crystal & space group & case & method & DOS near EF (about ±0.2 eV) [states/eV per atom] \\
\hline
MnMoV₂ & Fm3̄m, cubic & (110) surface plane, 4.2 Å thick film & optB86b-vdW & 1.136 \\